Crystal & Space group & System & Functional & Overall ΔE per removed atom [eV] \\
\hline
bulk LaCl3 & P63/m & etch reaction LaCl3(s) + 3 CH3COOH(g) → La(CH3COO)3(g) + 3 HCl(g) & r²SCAN+rVV10 & 3.06 \\